Li2Mn(CO3)(SO4) (P21/m) was studied in r²SCAN+U shifted to the HSE06 gap, where its direct absorption edge (α = 1 μm⁻¹) equals 6.22 eV, its calculated onset–gap separation (E_onset − E_gap) equals 0.42 eV, its direct absorption edge (α = 10 μm⁻¹) equals 7.63 eV, its direct-transition absorption coefficient α(589 nm) equals 0.00 per μm and its η_max of an ideal 0.5 μm thick solar cell (direct transitions only) equals 0.0 %. Within r²SCAN+U, RbBaMoF6 (P-31c) is found to have an average Bader volume of Rb of 26.7 Å3, an average Bader volume of Ba of 27.5 Å3, an average Bader volume of Mo of 13.4 Å3 and an average Bader volume of F of 17.1 Å3. SrTh(BO3)2 (R-3) was studied in DFT (r2SCAN), where its formation energy relative to the convex hull equals 56 meV/atom, its energy of cohesion equals 6.96 eV/atom, its density ρ equals 5.24 g/cm³ and its ΔEf with SOC equals -3.250 eV/atom. tetragonal BaTa5O8 (P4/m, no. 83) was studied in DFT (r2SCAN) (remark: metallic, and in good metals electrons carry most of the heat), where its K/G equals 2.03, its compressional wave velocity equals 5.52 km/s, its transverse sound velocity equals 3.01 km/s, its Debye sound velocity vD equals 3.36 km/s, its ΘD equals 427 K and its κL,min equals 1.2 W/mK. monoclinic SrPtAg (P2_1/c, no. 14) was studied in DFT (r2SCAN), where its dNN(Pt–Pt) equals 2.62 angstrom, its shortest Pt–Ag distance equals 2.75 angstrom and its shortest Sr–Pt distance equals 3.04 angstrom. Within r²SCAN+U+rVV10, monoclinic C6H12CaMnO12 (C2/c, no. 15) is found to have a number of electrons in occupied 3d states per Mn atom of 5.2, a centre of gravity of the occupied Mn 3d states with respect to the top of the valence band of -1.98 eV, a number of electrons in occupied 1s states per H atom of 0.4, a centre of gravity of the occupied H 1s states with respect to the top of the valence band of -7.17 eV, a number of electrons in occupied 2p states per C atom of 2.2 and a centre of gravity of the occupied C 2p states with respect to the top of the valence band of -6.54 eV. Within DFT (r2SCAN), YScIr2 (Fm-3m) is found to have a spectral position of the reflectivity minimum of 420 nm and a reflectance at the dip of 27 %. monoclinic LaIrAl11 (C2/m, no. 12) was studied in DFT (r2SCAN), where its Im ε_inter at ħω = 0.5 eV equals 142, its Im ε_inter at ħω = 0.75 eV equals 97, its Im ε_inter at ħω = 1 eV equals 68, its Im ε_inter at ħω = 1.25 eV equals 56, its Im ε_inter at ħω = 1.5 eV equals 46 and its Im ε_inter at ħω = 2 eV equals 29. monoclinic KSnSbTe3 (P2_1/m, no. 11) was studied in r²SCAN+rVV10, where its centre of gravity of the occupied Sb 5s states with respect to the top of the valence band equals -8.81 eV, its number of electrons in occupied 5p states per Sb atom equals 2.6, its number of electrons in occupied 5s states per Te atom equals 1.8, its centre of gravity of the occupied Te 5s states with respect to the top of the valence band equals -11.09 eV, its number of electrons in occupied 5p states per Te atom equals 4.5 and its centre of gravity of the occupied Te 5p states with respect to the top of the valence band equals -2.48 eV. cubic Ti3PtN (Pm-3m, no. 221) was studied in DFT (r2SCAN), where its average Bader volume of Ti equals 9.5 Å3, its average Bader volume of Pt equals 28.5 Å3 and its average Bader volume of N equals 10.8 Å3. orthorhombic GeTe (germanium(II) telluride) (Pmmn, no. 59) was studied in r²SCAN+rVV10, where its formation energy relative to the convex hull equals 46 meV/atom, its energy of cohesion equals 3.30 eV/atom, its density ρ equals 6.22 g/cm³ and its ΔEf with SOC equals -0.015 eV/atom. When GeTe (R3m) is measured, the cohesive energy is 589 kJ/mol (heats of formation) and the formation enthalpy is -7.8 kcal/mol (298 K). When GeTe (rhombohedral, low-temperature, R3m) is measured, the density is 6.2 g/cm³ (experimental density). tetragonal Sr2PtCu3Ge4 (P-4m2, no. 115) was studied in DFT (r2SCAN), where its average Bader volume of Sr equals 17.8 Å3, its average Bader volume of Pt equals 23.7 Å3, its average Bader volume of Cu equals 15.8 Å3 and its average Bader volume of Ge equals 20.2 Å3. rhombohedral LaCu3Te3 (R-3, no. 148) was studied in hybrid DFT (HSE06), where its calculated bandgap equals 1.17 eV. Within DFT (r2SCAN), orthorhombic Sc3HfP4 (Cmmm, no. 65) is found to have an electronic DOS at the Fermi energy of 0.20 per eV per atom. Within r²SCAN+rVV10, monoclinic La4GaTe2Se (P2/m, no. 10) is found to have a L* of 60, a color coordinate a* of 1, a CIELAB b* of 9 and a CIELAB chroma of 9. monoclinic LaCl2F (C2/c, no. 15) was studied in DFT (r2SCAN), where its electric field gradient Vzz at La equals -10.8 ×10²¹ V/m², its EFG asymmetry parameter η at the La site equals 0.65, its modulus of the lanthanum nuclear quadrupole coupling e²Qq/h equals 54.0 MHz, its maximum lanthanum nuclear quadrupole resonance (NQR) frequency equals 11.0 MHz, its electric field gradient Vzz at Cl equals -5.38 ×10²¹ V/m² and its EFG asymmetry parameter η at the Cl site equals 0.56.